Computed values

Ni5SiZn4 in P4/mmm / PBEsol / DOS within ~0.2 eV of E_F: 0.390 states/eV per atom
C2Ge2Si3Sn in Cm, -2% uniaxial deformation along [001] / PBE / DOS within ~0.2 eV of E_F: 0.079 states/eV per atom
LuAuGe in P63mc / PBE (remark: doubtful) / DOS within ~0.2 eV of E_F: 0.146 states/eV per atom
TaNbO4 in Cmmm, at 9 GPa / PBEsol / DOS within ~0.2 eV of E_F: 0.454 states/eV per atom
MnSb in P6_3/mmc / revTPSS / DOS within ~0.2 eV of E_F: 0.556 states/eV per atom / spin polarization near the Fermi level: -6.79 % / largest local spin magnetic moment μ_spin: 3.245 Bohr magnetons [observed: ordered moment = 3.3 μB (NiAs type, powder, for Mn, 293 K, magnetic form factor extrapolated to zero scattering vector, neutron diffraction)]
BaK3 in Fm-3m / LDA / DOS within ~0.2 eV of E_F: 1.195 states/eV per atom
GaInNSb in Pmc2_1, +2% [001] uniaxial strain, lateral dimensions fixed / r²SCAN / DOS within ~0.2 eV of E_F: 0.102 states/eV per atom / ΔE vs. the undeformed cell: 4.200 meV atom⁻¹ / σ_uniaxial (tensile > 0): 3.115 GPa
Al3As4Ga in P2/m, +1% (100) biaxial strain / PBE / DOS within ~0.2 eV of E_F: 0.302 states/eV per atom / ΔE vs. the undeformed cell: 1.564 meV atom⁻¹ / half-trace of the in-plane stress tensor (compression negative): 1.238 GPa
B1 CdTe / PW91 / DOS within ~0.2 eV of E_F: 0.449 states/eV per atom / mean magnitude of the group velocity on the Fermi surface: 5.295 10⁵ m/s
Ag3Pd3Sn2 in Pmm2 / PBE / DOS within ~0.2 eV of E_F: 0.404 states/eV per atom
LiTl in Fd-3m, using the LiCd cell parameters / LDA / DOS within ~0.2 eV of E_F: 0.165 states/eV per atom
Ni2ScSi2 in I4/mmm / r²SCAN / DOS within ~0.2 eV of E_F: 0.642 states/eV per atom